formula & case & method & remark & ligand uptake energy (negative = exothermic) [eV] \\
\hline
β-ZrF4(100) with one added ZrF4 unit & reaction Zr* + F* + Si(CH3)3(OCH3)(g) → Zr(OCH3)* + SiF(CH3)3(g) at the added Zr atom (originally bonded to 6 F), 1.54 nm² cell & r2SCAN+rVV10 & not checked against measurements; a state may be metastable & -0.51 \\
Cl-covered monoclinic HfO2(-111), 9.2 Cl atoms/nm² & reaction Hf(Me2amd)* + Cl* + H(Me2amd)(g) → Hf(Me2amd)2* + HCl(g) (Me2amd = N,N'-dimethylacetamidinate) at a top Hf atom (originally bonded to 4 O and 3 Cl), A = 1.31 nm² per surface cell & rev-vdW-DF2//r2SCAN+rVV10 & not checked against measurements; includes the strain of a crowded layer; may include a rearrangement of the surface & 0.33 \\
LaCl3(10-10) & reaction La(CH3)2* + Cl* + CH4(g) → La(CH3)3* + HCl(g) at a top La atom (originally bonded to 8 Cl), 1.96 nm² cell & RPBE//r2SCAN+rVV10 & not checked against measurements & 3.35 \\
fluorinated alpha-Al2O3(0001), 10.2 F/nm² & reaction Al* + F* + SiH4(g) → AlH* + SiH3F(g) at a top Al atom (originally bonded to 3 F and 3 O), on a reconstructed surface, cell area 1.37 nm² & RPBE//r2SCAN+rVV10 & not checked against measurements; a state may be metastable; the starting site has a lower form; the surface has many rebuilt forms, and lower ones may exist & 0.56 \\
(111)-oriented SrF2 surface & reaction Sr* + F* + Sn(acac)2(g) → Sr(acac)* + SnF(acac)(g) at a top Sr atom (originally bonded to 7 F), A = 1.29 nm² per surface cell & RPBE//r2SCAN+rVV10 & not checked against measurements & 0.63 \\
(110)-oriented MgF2 surface & reaction MgH* + F* + SiH4(g) → MgH2* + SiH3F(g) at a top Mg atom (originally bonded to 5 F), A = 1.58 nm² per surface cell & r2SCAN+rVV10 & not checked against measurements; a state may be metastable & 1.47 \\
clean monoclinic ZrO2(-111) surface & reaction Zr(Me2amd)2* + H(Me2amd)(g) → Zr(Me2amd)3* + H* (on O) (Me2amd = N,N'-dimethylacetamidinate) at a top Zr atom (originally bonded to 6 O), A = 1.33 nm² per surface cell & r2SCAN+rVV10 & not checked against measurements; a state may be metastable; crowded by its periodic images; the last uptake includes an O atom's return to its site & -0.63 \\
fluorinated anatase TiO2(101), with 10.3 F per nm² & reaction TiCl3* + F* + SiCl4(g) → TiCl4* + SiFCl3(g) at a top Ti atom (originally bonded to 4 O and 2 F), 1.16 nm² cell & ωB97M-V//r2SCAN+rVV10 & not checked against measurements; a state may be metastable & -0.20 \\
fluorinated β-Ga2O3(010), with 11.6 F per nm² & reaction Ga(NMe2)* + F* + HNMe2(g) → Ga(NMe2)2* + HF(g) at a top Ga atom (originally bonded to 3 F and 2 O), 1.37 nm² cell & ωB97M-V//r2SCAN+rVV10 & not checked against measurements; a state may be metastable; the surface is metastable, as it has a lower form & 0.42 \\
hexacoordinate site on the (01-12) face of GaF3 & reaction Ga(CH3)* + F* + CH4(g) → Ga(CH3)2* + HF(g) at a top Ga atom (originally bonded to 6 F), A = 2.01 nm² per surface cell & ωB97M-V//r2SCAN+rVV10 & not checked against measurements; a state may be metastable & 1.82 \\
(001)-oriented SnF4 surface & reaction Sn* + F* + CH3OH(g) → Sn(OCH3)* + HF(g) at a top Sn atom (originally bonded to 6 F), A = 1.65 nm² per surface cell & rev-vdW-DF2//r2SCAN+rVV10 & not checked against measurements & 0.01 \\
clean h-La2O3(0001) & reaction La(HCOO)2* + HCOOH(g) → La(HCOO)3* + H* (on O) at a top La atom (originally bonded to 6 O), A = 1.20 nm² per surface cell & HSE06-D3(BJ)//r2SCAN+rVV10 & not checked against measurements & -2.20 \\
(100)-oriented HfF4 surface & reaction Hf* + F* + C2H6(g) → Hf(C2H5)* + HF(g) at a top Hf atom (originally bonded to 6 F), A = 1.52 nm² per surface cell & ωB97M-V//r2SCAN+rVV10 & not checked against measurements & 2.14 \\
Mo(110) with an adatom & reaction Mo(CO)4* + CO(g) → Mo(CO)5* at the added Mo atom (originally bonded to 4 Mo), 1.75 nm² cell & r2SCAN+rVV10 & not checked against measurements; a ligand lies nearer to the terrace than to the adatom; a state may be metastable & -2.37 \\
amorphous SiO2 containing 1.4 free OH per nm² & reaction Si* + H(Me2amd)(g) → Si(Me2amd)* + H* (on O) (Me2amd = N,N'-dimethylacetamidinate) at a top Si atom (originally bonded to 4 O), A = 1.45 nm² per surface cell & rev-vdW-DF2//r2SCAN+rVV10 & not checked against measurements; a state may be metastable; one patch of a glass that a learned potential made; the site is in a strained three-membered ring; the surface is metastable, as it has a lower form & -1.36 \\
(111)-oriented bixbyite In2O3 with a clean surface & reaction In(HCOO)* + HCOOH(g) → In(HCOO)2* + H* (on O) at a top In atom (originally bonded to 5 O), A = 1.78 nm² per surface cell & RPBE//r2SCAN+rVV10 & not checked against measurements; a state may be metastable & -0.37 \\
(10-14)-oriented NiCl2 surface & reaction Ni(NH3)* + NH3(g) → Ni(NH3)2* at a top Ni atom (originally bonded to 5 Cl), A = 1.44 nm² per surface cell & rev-vdW-DF2//r2SCAN+rVV10 & not checked against measurements & -0.66 \\
(0001)-oriented LaF3 surface & reaction La(NMe2)2* + F* + HNMe2(g) → La(NMe2)3* + HF(g) at a top La atom (originally bonded to 9 F), A = 1.33 nm² per surface cell & ωB97M-V//r2SCAN+rVV10 & not checked against measurements; a state may be metastable & 2.16 \\
beta-ZrF4 (100) & reaction ZrH3* + F* + H2(g) → ZrH4* + HF(g) at a top Zr atom (originally bonded to 6 F), A = 1.54 nm² per surface cell & ωB97M-V//r2SCAN+rVV10 & not checked against measurements & 2.09 \\
β-Si3N4(0001) with 6.0 F and 6.0 NH per nm² & reaction Si* + F* + HCl(g) → SiCl* + HF(g) at a top Si atom (originally bonded to 3 N and 1 F), 1.50 nm² cell & ωB97M-V//r2SCAN+rVV10 & not checked against measurements & 0.60 \\
(10-14)-oriented MnCl2 surface & reaction Mn* + NH3(g) → Mn(NH3)* at a top Mn atom (originally bonded to 5 Cl), A = 1.58 nm² per surface cell & HSE06-D3(BJ)//r2SCAN+rVV10 & not checked against measurements & -1.03 \\
(01-12)-oriented InF3 surface & reaction In* + F* + Sn(acac)2(g) → In(acac)* + SnF(acac)(g) at a top In atom (originally bonded to 6 F), A = 1.17 nm² per surface cell & HSE06-D3(BJ)//r2SCAN+rVV10 & not checked against measurements & -0.64 \\
(100)-oriented LiF surface & reaction Li* + F* + SiBr4(g) → LiBr* + SiFBr3(g) at a top Li atom (originally bonded to 5 F), A = 1.18 nm² per surface cell & r2SCAN+rVV10 & not checked against measurements & -0.22 \\
CoCl2(10-14) with one added CoCl2 unit & reaction Co(py)* + pyridine(g) → Co(py)2* (py = pyridine) at the added Co atom (originally bonded to 4 Cl), 1.49 nm² cell & ωB97M-V//r2SCAN+rVV10 & not checked against measurements & -0.84 \\